Calculated properties

electron-induced heterolytic cleavage ReOF₄ → ReOF₃⁺ + F⁻ in the gas phase by r2SCAN-D4//ωB97X-D3(BJ) (remark: not checked against measurements) → thermodynamic threshold (T = 0 K) 11.12 eV
the gas-phase dissociative ionization e⁻ + Ru(allyl)2(cod) → Ru(allyl)2⁺ + cod + 2 e⁻, cod: 1,5-cyclooctadiene by B2GP-PLYP-D3(BJ)//ωB97X-D3(BJ) (remark: not checked against measurements) → thermodynamic threshold (T = 0 K) 9.45 eV